Si(001)-(2×1):H surface (termination intact outside the sites involved), loss peak (mostly the Ge-H stretch of GeH2 bonded to two Si; the higher in wavenumber of 2 such) in the infrared difference spectrum (after less before, reacting groups only, field normal to the surface, 20 cm-1 line width) of the step Cl* + H* → HCl(g) (with both atoms from the first of two neighbouring top atoms that aren't dimerised (SiH-Cl and GeH-H); each site atom also has an outer H), cell covering 2.4 square nanometres by r2SCAN+rVV10 (remark: not checked against measurements; this method's intensities are noisy on Si and Ge, and weak ones by twofold or more; the product may have lower forms) => infrared intensity lost (per cell, as that of one line of the same height) 5.9 km/mol
α-cristobalite SiO2(101) with 4.9 single silanols per nm², loss peak (mostly the antisymmetric Si-O stretch of O bonded to two Si) in the infrared difference spectrum (after less before, reacting groups only, field normal to the surface, 20 cm-1 line width) of the step O-SiH2I* + H2O → O-SiH2(OH)* + HI (earlier: SiH2I2 binds at O-H and loses I as HI), 1.6 nm² cell by r2SCAN+rVV10 (remark: not checked against measurements; the product may have lower forms) => infrared intensity lost (per cell, as that of one line of the same height) 220 km/mol